Task: estimate the transition-state theory on r²SCAN+rVV10 result for the reaction OH* + BuPO3H2 → O2P(OH)Bu* + H2O (BuPO3H2 = butylphosphonic acid) on amorphous TiO2 with 4.1×10¹⁴ OH/cm² (cell footprint 1.46 nm², gas pressure set to 10 Pa) (remark: this method missed its lab check on sticking probabilities; an upper limit; no saddle was found; one patch of a glass that a learned potential made; the path is probably at a poor site; with estimated vibrations).
Answer: log10 of the reaction probability per surface collision at 250 °C 0.0

Task: estimate the transition-state theory with Eckart tunneling on ωB97M-V//ωB97X-D3(BJ) result for the gas-phase reaction of RhCl(CO) with CH3OH giving the oxidative-addition product RhH(CH3O)Cl(CO) (remark: this method missed its lab check on rates; needs a change of spin, so may be far slower; may be far slower at low pressure).
Answer: log10 of the fraction of collisions leading to reaction at 100 °C (singlet path, high-pressure limit) -12.1, log10 of the fraction of collisions leading to reaction at 200 °C (singlet path, high-pressure limit) -10.6, log10 of the fraction of collisions leading to reaction at 300 °C (singlet path, high-pressure limit) -9.6 and log10 of the fraction of collisions leading to reaction at 400 °C (singlet path, high-pressure limit) -8.8

Task: estimate the transition-state theory on r²SCAN+rVV10 result for the reaction RuO4 → RuO4* (between the inhibitors) at a full inhibitor layer of acetylacetone (enol) (bound by Hacac → C5H7O2* + ½ H2; 3.4 per nm²) on bare TiN(100) (1.78 nm² cell, gas at 10 Pa) (remark: not checked against measurements; each molecule is taken to wait as the bound ion; from a constrained structure, not a true saddle; the top may be a constrained point on the way into the layer; with estimated vibrations).
Answer: log10 of the reaction probability per surface collision at 250 °C 0.0

Task: estimate the transition-state theory on HSE06-D3(BJ)//r²SCAN+rVV10 result for the reaction Ru(tmm)(CO)3 → Ru(tmm)(CO)2* + CO (Ru(tmm)(CO)3 = tricarbonyl(trimethylenemethane)ruthenium) at a full inhibitor layer of acetic acid (bound by AcOH + OH* → C2H3O2* + H2O; 4.1 per nm²) on amorphous MoO3 with 4.1 OH/nm² (model of the native oxide on Mo) (cell footprint 1.46 nm², gas pressure set to 10 Pa) (remark: not checked against measurements; from a constrained structure, not a true saddle; one patch of a glass that a learned potential made; the reference layer relaxed to a lower form; with estimated vibrations).
Answer: log10 of the reaction probability per surface collision at 250 °C -15.6

Q: What does transition-state theory with Eckart tunneling on ωB97M-V//ωB97X-D3(BJ) give for the gas-phase reaction Hf(CH3O)(MeCp)2(CH3) + B(OH)(OSiH3)2 → Hf(OB(OSiH3)2)(CH3O)(MeCp)(CH3) + MeCpH (second reactant: a molecular model of boron's hydroxyl; surface modeled: silica; MeCpH: 1-methylcyclopentadiene) (remark: not checked against measurements; part of the path wasn't followed, so the barrier may be higher)?
A: The common logarithm of the limiting high-pressure reaction probability per collision at 100 °C is -15.9, the common logarithm of the limiting high-pressure reaction probability per collision at 200 °C is -14.2, the common logarithm of the limiting high-pressure reaction probability per collision at 300 °C is -13.0 and the common logarithm of the limiting high-pressure reaction probability per collision at 400 °C is -12.2.

Task: estimate the transition-state theory on r²SCAN+rVV10 result for the reaction H2 → H* + H* on bare Pt(111) (1.07 nm² cell, gas at 10 Pa) (remark: this method missed its lab check on barriers; its electronic state is in doubt; no saddle was found).
Answer: log10 of the reaction probability per surface collision at 250 °C 0.0

Task: estimate the transition-state theory with Eckart tunneling on ωB97M-V//ωB97X-D3(BJ) result for the gas-phase formation of WH(O)F3 and BH2F from WOF4 and BH3 via ligand exchange (remark: not checked against measurements; in ωB97M-V at 300 °C it's limited by collisions, so only an upper bound; overstated, as the saddle lies below the reactants; a second search found a slower path, over a saddle).
Answer: common logarithm of the limiting high-pressure reaction probability per collision at 100 °C 0.0, common logarithm of the limiting high-pressure reaction probability per collision at 200 °C -0.1, common logarithm of the limiting high-pressure reaction probability per collision at 300 °C -0.2 and common logarithm of the limiting high-pressure reaction probability per collision at 400 °C -0.5

Task: estimate the transition-state theory with Eckart tunneling on ωB97M-V//ωB97X-D3(BJ) result for the gas-phase protolysis RuCp2 + HI → RuCpI + CpH (remark: this method missed its lab check on rates).
Answer: common logarithm of the limiting high-pressure reaction probability per collision at 100 °C -21.2, common logarithm of the limiting high-pressure reaction probability per collision at 200 °C -17.4, common logarithm of the limiting high-pressure reaction probability per collision at 300 °C -14.9 and common logarithm of the limiting high-pressure reaction probability per collision at 400 °C -13.2